{"formula": "NiPt", "sg": "R-3m", "case": "(10-10) surface, 3.9 Å thin film", "xc": "GGA-PBE", "E_vac − EF [eV]": 5.22}
{"formula": "rock-salt indium phosphide", "case": "(0 0 1) surface, 13.6 Å thin film", "measured": "InP (zincblende, F-43m): work function 4.65 eV", "xc": "GGA-PBEsol", "E_vac − EF [eV]": 4.63}
{"formula": "AuGa", "case": "(001) film, about 9 Å thick, with In for the outermost Ga", "xc": "DFT-LDA", "remark": "doubtful", "E_vac − EF [eV]": 4.45}
{"formula": "cuprostibite (dicopper antimonide)", "case": "(0 0 1) surface, 6.1 Å thin film", "xc": "GGA-PBE", "E_vac − EF [eV]": 4.75}